DFT results

rhombohedral NHF6 (space group R3m, rhombohedral); the Bethe-Salpeter equation for an X-ray absorption spectrum (on r2SCAN's bands); X-ray absorption cross section at the first maximum of the nitrogen K edge from the Bethe–Salpeter equation 28.59 Mb
(110) Y3Ga3Al2O12 garnet surface; r2SCAN meta-GGA; ionization energy 5.97 eV
(10-10) trigonal MgBeMn2Al4Mo3O16 surface (space group P3m1, trigonal); r2SCAN meta-GGA (remark: may be polar); surface energy per unit area 1.73 J m-2
monoclinic WSeS (tungsten sulfoselenide) (space group Cm, monoclinic); Boltzmann equation in r2SCAN+rVV10; off-diagonal fraction κOD/κL at 300 K (BTE, r2SCAN) 0.04 %; κL,max/κL,min (r2SCAN+vdW, 300 K) 37.4; minimum over directions of the lattice thermal conductivity κl at 300 K from r2SCAN Boltzmann transport 2.17 W/m·K; mean relative phonon linewidth at 300 K (dispersion-corrected r2SCAN) 0.2 %; directionally averaged lattice thermal conductivity κL at 300 K from the r2SCAN phonon BTE 49.49 W/m·K